* Nb$_{5}$Mo$_{4}$Al [P4/mmm], (110) slab, film thickness 6.9 Å: r2SCAN+SOC (remark: doubtful: it includes the strain energy of another functional's geometry) surface energy 2.62 J/m2
* Sc$_{5}$Si$_{2}$Te$_{2}$, slab cut parallel to the (001) plane, ca. 11 Å thick, in the ordered crystal's own setting, outermost Sc sites occupied by Ga: r2SCAN work function 4.15 eV
* rutile TiO2 [P42/mnm], La substituting for Ti, 25% La: HLE17 net spin moment of the cell 1 μB, largest spin moment on one atom 0.756 μB
* ZrCuGa [P-6m2], (11-20) surface, 10.4 Å film: r2SCAN surface energy 2.04 J/m2